{"compound": "reaction Rh(acac)(cod)* → Rh(cod)* + acac* on Rh(111) precovered with 7.6 O per nm²", "system": "1.57 nm² cell, acac: acetylacetonate, cod: 1,5-cyclooctadiene", "method": "harmonic transition-state theory on optB88-vdW//rev-vdW-DF2", "remark": "the same calculation in rev-vdW-DF2 missed its lab check on clean surfaces' barriers; the layer rearranges into a higher form than its reference, and a lower one may exist; the layer has a lower arrangement that the search missed; the search may have missed a lower arrangement of the layer; may be too fast, as any rise to the separated fragments isn't counted", "200 °C forward rate constant, log10(k/s⁻¹)": 2.3, "300 °C forward rate constant, log10(k/s⁻¹)": 4.2, "400 °C forward rate constant, log10(k/s⁻¹)": 5.6}
{"compound": "surface reaction CH3OH(ads) → CH3(ads) + OH(ads) on CH2CHCH2-covered Ir(211) (1.8 CH2CHCH2 per nm²)", "system": "1.09 nm² cell", "method": "harmonic transition-state theory on optB88-vdW//rev-vdW-DF2", "remark": "the same calculation in rev-vdW-DF2 missed its lab check on clean surfaces' barriers", "200 °C forward rate constant, log10(k/s⁻¹)": -1.4, "300 °C forward rate constant, log10(k/s⁻¹)": 1.1, "400 °C forward rate constant, log10(k/s⁻¹)": 2.9, "log10 of the reverse reaction rate per site in s⁻¹ at unit coverages and 300 °C": -8.5, "log10 of the reactive sticking coefficient at 300 °C, neglecting site blocking by the layer": -8.8}